We ran r²SCAN on a neutral lanthanum vacancy ($\mathrm{V_{La}}$) in AuLa$_{2}$Ni$_{4}$Sb$_{3}$ (#115) (relative to the pure elements, supercell of 30 atoms) and found that its defect formation enthalpy ΔH$_{f}$ is 4.5 eV.
We ran LDA on ordered CaS$_{0.8}$Se$_{0.2}$ (#12) (remark: doubtful: it includes the strain energy of another functional's geometry) and found that its ΔH$_{f}$ is -2.3 eV/atom.
We ran LDA on Au$_{3}$Pd$_{8}$ (#12) and found that its near-Fermi-level density of states (DOS, window half-width ≈ 0.4 eV) is 1.472 states/eV per atom.
When the (110) surface plane of VO$_{2}$ (vanadium(IV) oxide) (#87) (d$_{slab}$ = 14.1 Å) is calculated with LDA (remark: doubtful: it includes the strain energy of another functional's geometry), the surface energy per unit area is 0.6 J/m^2.
We ran HSE on arsenic incorporated on the tellurium sublattice ($\mathrm{As_{Te}}$) (site 2 of 2) in ordered Cs$_{0.5}$K$_{0.5}$NaTe (#99) (1 out of 8) and found that its calculated maximum gap around the Fermi energy is 1.627 eV, its calculated gap between the highest occupied and lowest unoccupied levels is 0.000 eV, its total spin magnetic moment of the cell is 1 Bohr magnetons and its max. atomic spin moment m$_{s}$ is 0.363 Bohr magnetons.
When the (010) surface plane of BaCs$_{2}$I$_{4}$ (#12) (d$_{slab}$ = 7.6 Å) is calculated with GGA-PBEsol, the electron affinity (EA) is 2.2 eV.
When vanadium incorporated on the platinum sublattice in CuF$_{6}$Pt (#2) (1 out of 6) is calculated with r2SCAN+rVV10 (remark: doubtful), the substitution energy E$_{sub}$ is -7.9 eV.
When the (10-10) surface of In3SbTe2 (P-3m1) (7.5 Å film) is calculated with GGA-PBEsol, the ionization potential is 4.3 eV.
We ran HSEsol on the (010) surface of TiMo3 (Cmmm) (9.0 Å film) (remark: doubtful: it includes the strain energy of another functional's geometry) and found that its surface energy per unit area is 3.1 J/m^2.
When the (110) surface plane of IrMoTaTi (#216) (d$_{slab}$ = 6.6 Å) is calculated with r2SCAN+SOC, the surface energy per unit area is 3.0 J/m^2.
We ran HISS+SOC on C$_{6}$MoTa$_{3}$Ti$_{4}$ (#1) and found that its calculated energy band gap is 0.0 eV.
We ran HSE on a neutral magnesium-on-copper antisite ($\mathrm{Mg_{Cu}}$) in CuMgNiSc (#216) (32 atoms/cell) and found that its near-Fermi-level density of states (DOS, window half-width ≈ 0.4 eV) is 0.524 states/eV per atom.
We ran HSE on a neutral silver interstitial ($\mathrm{Ag_{i}}$) in Ag$_{5}$F$_{8}$In (#12) (28 atoms/cell) and found that its calculated gap between the highest occupied and lowest unoccupied levels is 0.000 eV.
We ran GGA-PBEsol on the (11$\bar{2}$0) surface plane of wurtzite cuprous hydride (d$_{slab}$ = 5.7 Å) and found that its electron affinity (EA) is 3.5 eV.
We ran DSH on antimony incorporated on the silicon sublattice ($\mathrm{Sb_{Si}}$) in CdCu$_{2}$Se$_{2}$SiTe$_{2}$ (#5) (1 out of 5) (remark: doubtful) and found that its calculated maximum gap around the Fermi energy is 0.492 eV, its calculated gap between the highest occupied and lowest unoccupied levels is 0.492 eV and its total spin magnetic moment of the cell is 1 Bohr magnetons.
We ran HSE on a neutral hydrogen interstitial ($\mathrm{H_{i}}$) in BCaPt$_{3}$ (#187) (relative to the pure elements, supercell of 30 atoms) (remark: doubtful: it includes the strain energy of another functional's geometry) and found that its defect formation enthalpy ΔH$_{f}$ is 0.5 eV.